r2SCANh predicts that rhombohedral Bi7InGe6O24 [R3] has a formation enthalpy of -1.59 eV atom⁻¹.
r²SCAN gives triclinic Li6Nb2O7 [P-1] a formation enthalpy of -2.44 eV atom⁻¹.
r²SCAN gives BaSm2FeTe5 [I4/mcm] a formation enthalpy of -1.36 eV atom⁻¹.
r²SCAN predicts that warwickite-type MgGaO(BO3) has a formation enthalpy of -2.58 eV atom⁻¹.
r²SCAN gives monoclinic LiErW2O8 [P2/c] a formation enthalpy of -2.77 eV atom⁻¹.
r2SCAN+rVV10 predicts that tetragonal Mn6AlGe [P4/mmm] has a formation enthalpy of -0.20 eV atom⁻¹.
r²SCAN gives hexagonal Fe3InSn2 [P6/mmm] a formation enthalpy of 0.05 eV atom⁻¹.
r²SCAN predicts that triclinic Ga24MoB7N32 [P1] has a formation enthalpy of -0.57 eV atom⁻¹.
r²SCAN predicts that tetragonal Nb3P [I-4] has a formation enthalpy of -0.70 eV atom⁻¹.
r²SCAN gives monoclinic Ru2O5 [C2/c] a formation enthalpy of -1.03 eV atom⁻¹.
r2SCAN+rVV10 predicts that rhombohedral HgInSbTe [R3m] has a formation enthalpy of -0.19 eV atom⁻¹.
r²SCAN gives orthorhombic FePd5 [Cmmm] a formation enthalpy of -0.13 eV atom⁻¹.
optB86b-vdW gives rhombohedral Ge5Te6 [R-3m] a formation enthalpy of -0.08 eV atom⁻¹.
r2SCAN+rVV10 predicts that SrCu4Zn8 [I4/mmm] has a formation enthalpy of -0.14 eV atom⁻¹.
HSE06 gives monoclinic La2HgO4 [C2/m] a formation enthalpy of -2.68 eV atom⁻¹.
r²SCAN predicts that Zn7Be8IrS16 [P1] has a formation enthalpy of -0.94 eV atom⁻¹.
r2SCAN+rVV10 gives orthorhombic LuRhGe2 [Immm] a formation enthalpy of -0.83 eV atom⁻¹.
r²SCAN gives trigonal SrIn2Sn2 [P-3m1] a formation enthalpy of -0.38 eV atom⁻¹.
HSE06 predicts that Ti3Sb4O12 [Ccc2] has a formation enthalpy of -2.11 eV atom⁻¹.
r²SCAN predicts that hexagonal Sc2Co3Ru [P63/mmc] has a formation enthalpy of -0.32 eV atom⁻¹.
r2SCAN+rVV10 gives tetragonal Ce5Sb4As [I4/mmm] a formation enthalpy of -1.41 eV atom⁻¹.
r²SCAN gives orthorhombic FeAlSi [Cmcm] (non-spin-polarized) a formation enthalpy of -0.25 eV atom⁻¹.
r²SCAN gives cubic Th3Ni3As4 [I-43d] a formation enthalpy of -1.17 eV atom⁻¹.
HSE06 predicts that wurtzite GaAs [P63mc] has a formation enthalpy of -0.44 eV atom⁻¹. As measured, GaAs (zincblende, F-43m) has a formation enthalpy of -74 kJ/mol.
vdW-DF3-opt2 predicts that rhombohedral ScSbSe3 [R3m] has a formation enthalpy of -0.98 eV atom⁻¹.
r2SCAN+rVV10 gives monoclinic AsSe2 [C2] a formation enthalpy of -0.10 eV atom⁻¹.
r²SCAN predicts that Li4UO5 [I4/m] has a formation enthalpy of -2.71 eV atom⁻¹. Measurements on it find a formation enthalpy of -2639.4 kJ/mol (298.15 K, solution calorimetry).
r2SCAN+rVV10 gives monoclinic NaInGeSe4 [P21/c] a formation enthalpy of -0.67 eV atom⁻¹.
r2SCAN+rVV10 gives tetragonal CaLa4N4 [I4/m] a formation enthalpy of -1.38 eV atom⁻¹.
r²SCAN predicts that monoclinic Rb2U2O7 [P21/c] has a formation enthalpy of -3.05 eV atom⁻¹. Experiment gives Rb2U2O7 (phase not stated) a formation enthalpy of -3232 kJ/mol (298.15 K, solution calorimetry).
r²SCAN gives Ni3CdN [Pm-3m] a formation enthalpy of -0.10 eV atom⁻¹.
r2SCAN+rVV10 predicts that Sc3AlN2 [P63/mmc] has a formation enthalpy of -1.62 eV atom⁻¹.